Calculations on GaCaLiAs2 (#156) (biaxial ε∥ = -2.4%, (0001) plane) with PBEsol yield an E(ε) − E(0) of 9.583 meV atom⁻¹ and a ⟨σ∥⟩ (tension positive) of -3.081 GPa.
With SevenNet-0 (machine-learned potential), we obtain for Zr2Ti2VN5 (R-3m) (+0.8% biaxial strain in the (0001) plane) an E(ε) − E(0) of 1.205 meV atom⁻¹ and a ⟨σ∥⟩ (tension positive) of 2.257 GPa.
Calculations on NiAs-type CuSn (-4.5% [0001] uniaxial strain) with r2SCAN+SOC (remark: doubtful) yield an E(ε) − E(0) of 18.93 meV atom⁻¹.
With PBE, we obtain for Al4YPr (#216) (biaxial ε∥ = +1%, (001) plane) (remark: doubtful) an E(ε) − E(0) of 2.092 meV atom⁻¹.
Calculations on silicon carbide (#119) (+2% biaxial strain in (001), no Poisson relaxation) with PET-OMAD-S (machine-learned potential) yield an E(ε) − E(0) of 8.646 meV atom⁻¹ and a ⟨σ∥⟩ (tension positive) of 6.223 GPa.
With PET-OMat-S (machine-learned potential), we obtain for Zr3HfN4 (#65) (biaxial ε∥ = -1.6%, (010) plane) an E(ε) − E(0) of 11.38 meV atom⁻¹ and a ⟨σ∥⟩ (tension positive) of -9.910 GPa.
With GFN1-xTB (tight binding), we obtain for zinc-blende boron phosphide (#216) (+3% biaxial strain in (001), no Poisson relaxation) an E(ε) − E(0) of 24.95 meV atom⁻¹ and a ⟨σ∥⟩ (tension positive) of 10.46 GPa.
Calculations on Al3Ga4As7 (#8) (biaxial ε∥ = -1.2%, (100) plane) with GFN1-xTB (tight binding) yield an E(ε) − E(0) of 2.467 meV atom⁻¹ and a ⟨σ∥⟩ (tension positive) of -1.468 GPa.